Simulation summary

crystal  system  theory  remark  result
polar o-ZrO2 with 3.12% of the cations replaced by Ca and 1.56% of the O sites left vacant as compensation  stress-free cell, one SQS of composition Zr31CaO63, uniform +P to -P reversal, polar ↔ spacer layers  DFT (LDA)  the same calculation in r2SCAN+rVV10 missed its lab check; real films switch at far lower fields  intrinsic coercive field from max. dE/dP along the path, forward switching 9.6 MV/cm; homogeneous-switching coercive field from the path's steepest slope, backward 6.8 MV/cm
Gd,Nb-codoped polar orthorhombic ZrO2 (Pca2₁) with 6.25% Gd and 6.25% Nb on the cation sites  unstressed, disorder represented by a single Zr28Gd2Nb2O64 quasirandom cell  HSE06 on r2SCAN+rVV10 geometries  not checked against measurements; 4f levels left out  theoretical energy gap (counting any defect levels) 4.7 eV
amorphous oxide of In and Ga in the atomic ratio 3:1  In atom (bonded to 5 O; 3.03 Å from the defect) at interstitial H (charge +1; as a hydroxyl; nearest metals In at 2.7 Å, In at 2.8 Å, In at 2.8 Å, In at 3.0 Å and In at 3.0 Å)  HSE06 on r2SCAN geometries  such values missed their lab check, which had only other elements; a learned potential made the glass; includes a lasting rearrangement of the glass  QCC C_Q for In-115 128 MHz
gaseous Rh(iPr-amd)  name: (N,N'-diisopropylacetamidinato)rhodium  ωB97M-V//ωB97X-D3(BJ)  a ground state's spin is unsure; spin-contaminated  E(cation//cation) − E(cation//neutral) -0.21 eV
rhombohedral InGaZnO4 (R3m) with Si substituting for 11.1% of the Zn (1.4×10²¹ dopants per cm³)  gallium and zinc occupying different crystal layers, neutral dopant superlattice, r2SCAN cell parameters of the undoped host, SOC excluded  HSE06 on r2SCAN geometries  not checked against measurements  Fermi level position above the conduction band edge of the undoped host in the rigid-band approximation (RBA) at the same electron count 1.896 eV; DOS at the Fermi level in the rigid-band approximation (undoped host, same electron density) 3e+21 per eV per cm³
amorphous SiO2 with 4.1 OH per nm²  reaction O-H* + Ru(PhEt)(Et-chd) → O-Ru(Et-chd)(PhEt·H)* (Ru(PhEt)(Et-chd) = (1-ethyl-1,4-cyclohexadiene)(ethylbenzene)ruthenium), 1.45 nm² cell  optB88-vdW//r2SCAN+rVV10  not checked against measurements; one patch of a glass that a learned potential made; the slab has a lower form  energy change of reaction from isolated reactants to adsorbed products -1.27 eV
the gas-phase reaction CH3CHCCCH2 → CH2CCCCH2 + H2  -  optB88-vdW//PBE0-D3(BJ)  not checked against measurements  ΔrH(298 K) 130.3 kJ/mol
MoOCl4* on O-precovered Mo(110), 6.2 O nm⁻²  simulation cell of 1.12 nm² in the surface plane  rev-vdW-DF2  this method missed its lab check on clean surfaces; an adsorbed state may be short-lived; it may split as it lands  adsorption energy ΔE_ads (exothermic negative) -5.00 eV; ΔE_ads relative to the clean surface (positive = weaker adsorption) 1.07 eV
Pt_5 cluster on the clean α-Al2O3(0001) surface  unreacted with the surface  DFT-PBEsol  the same calculation in r2SCAN+rVV10 missed its lab check; the flat form isn't level  energy of the heaped or upright form less the flat-lying form -0.05 eV
single Fe atom on free-standing monolayer 1H-TaS2 with one S of the top layer substituted by O  -  RPBE on rev-vdW-DF2 geometries  the same calculation in r2SCAN+rVV10 missed its lab check; the path crosses beside the opening  saddle-point energy for passing through, measured from the free-atom limit -1.05 eV; energy at the top of the pass-through path measured from the adatom state on the pristine monolayer 2.50 eV
surface reaction SiBr3N(CH3)2_ads → N(CH3)2_ads + SiBr3_ads on TaSi2(10-12), Si termination  -  harmonic transition-state theory on rev-vdW-DF2  this method missed its lab check on barriers  log10 of the forward rate constant in s⁻¹ at 200 °C 2.5; log10 of the forward rate constant in s⁻¹ at 300 °C 4.4; log10 of the forward rate constant in s⁻¹ at 400 °C 5.7; log10 kb (s⁻¹ per site, unit coverages) at 300 °C -4.9; log10 of the reactive sticking probability at 300 °C -7.5
isolated neutral Al–Ti atom pair  lowest-energy state found, separate α and β spatial orbitals  scalar-relativistic r2SCAN  -  net number of unpaired electrons at 1 Å 5; net number of unpaired electrons at 1.2 Å 1; net number of unpaired electrons at 1.3 Å 1; net number of unpaired electrons at 1.4 Å 1; net number of unpaired electrons at 1.5 Å 1; net number of unpaired electrons at 1.6 Å 1